Simulation summary

r2SCAN+U predicts that orthorhombic La2CuO4 has a ΔEf of -2.9 eV/atom.

r2SCAN+rVV10 predicts that Ba2CaTeO6 in Fm-3m, #225 has a ΔEf of -2.7 eV/atom.

r2SCANh gives Y6O8(O2) in C2/m, #12 a volume per atom of 13 Å3/atom.

r2SCAN+rVV10 gives La2Co2S5 in P-4m2 a ΔEf of -1.5 eV/atom.

r2SCAN gives the E-phase TiNiSi (112) surface (spin-unpolarized) a surface energy σ of 2.4 J/m2.

r2SCAN predicts that the Fe5SiB2 (001) surface in I4/mcm, #140 has a surface energy σ of 2.3 J/m2.

r2SCAN+rVV10 predicts that NbV3O10 in P-4m2 has a volume per atom of 13 Å3/atom.

r2SCAN+DMFT at 600 K with a fixed double counting, paramagnetic gives W3CrPt8 in Pmmm, #47 a DMFT-calculated electronic gap of the paramagnet of 0.0 eV, a DMFT instantaneous local magnetic moment of 3.42 μ_B and a long-time local moment from DMFT of 3.03 μ_B.

r2SCAN predicts that Zn5Cr2N7 in Cc, #9 has a ρ of 5.56 g/cm^3, an E_compound − E_competing phases of 36 meV/atom, an atomisation energy per atom of 3.68 eV/atom and a density of states at the Fermi level of 0.12 per eV per atom.

r2SCAN+rVV10 gives FeScGeSe5 in P-1, #2 a ΔEf of -0.8 eV/atom.

r2SCAN+rVV10 predicts that Cu3Nb2N3S in P1, #1 (spin-unpolarized) has a ΔEf of -0.6 eV/atom.

r2SCAN gives BaV3NS4 in P21/m, #11 (spin-unpolarized) a calculated electronic band gap of 0.0 eV.

r2SCAN+U gives Ca2Cu3Mn3Ti2Tc6O24 in P1 a bulk modulus B of 214 GPa.

r2SCAN predicts that Lu2RuO6 in P2/c, #13 has a ΔEf of -2.6 eV/atom.

r2SCAN gives La12TiCo6 in Cm (remark: the magnetic order is undecided) a magnetic moment of 0.0 μB per atom.

r2SCAN+rVV10 gives KV3O8 in P21/m, #11 a ρ of 3.22 g/cm^3, an E_compound − E_competing phases of 9 meV/atom and an atomisation energy per atom of 5.74 eV/atom.

r2SCAN predicts that Hf2Mn4InGa2C3 in Cmcm has a maximum local magnetic moment of 2.62 μ_B, a magnetic polarization J of 0.00 T, a modulus of the electron spin polarization P(EF) of 0.00 % and an energy of the lowest non-ferromagnetic order relative to the ferromagnetic state of -20 meV per magnetic atom.

r2SCAN+rVV10 gives CoRhZrTe6 in Pm, #6 a ρ of 7.22 g/cm^3, an E_compound − E_competing phases of 70 meV/atom, an atomisation energy per atom of 4.04 eV/atom and a density of states at the Fermi level of 0.40 per eV per atom.

r2SCAN0 predicts that cryolite (Na3AlF6) has a calculated electronic band gap of 10.8 eV.

r2SCAN predicts that LuGa3O6 in R-3m, #166 has a calculated electronic band gap of 2.2 eV.

r2SCAN gives MnCo2B in Cm, #8 a bulk modulus B of 185 GPa.

r2SCAN gives Nb2Mn in P42/mnm a ρ of 8.03 g/cm^3, an E_compound − E_competing phases of -2 meV/atom, an atomisation energy per atom of 5.39 eV/atom and a density of states at the Fermi level of 0.80 per eV per atom.

r2SCAN gives Ba2MgC6O6N6 in R-3, #148 a magnetic moment of 0.0 μB per atom.

r2SCAN+rVV10 predicts that Mn2NbGa in Fm-3m, #225 has a ΔEf of -0.2 eV/atom.